Computed values

With the study of a defect in HSE06 (with r2SCAN+rVV10's lattice and size correction), we obtain for a H interstitial in Zn₃BeTe₄ (P6₃mc) a defect's donor level by HSE06, below the conduction-band bottom of 1.74 eV, a defect's acceptor level by HSE06, above the valence-band top of 0.86 eV, a defect's deepest level by HSE06, from the nearer band edge of 0.86 eV and a formation energy of interstitial H⁺ at the valence-band top, from H2 gas, by HSE06 of 1.42 eV.
Calculations on a P-for-S substitution in KCu₂BS₃ (Pnma) with the study of a defect in HSE06 (with r2SCAN's lattice and size correction) yield a defect's donor level by HSE06, below the conduction-band bottom of 2.56 eV, a defect's acceptor level by HSE06, above the valence-band top of 0.95 eV and a defect's deepest level by HSE06, from the nearer band edge of 0.95 eV.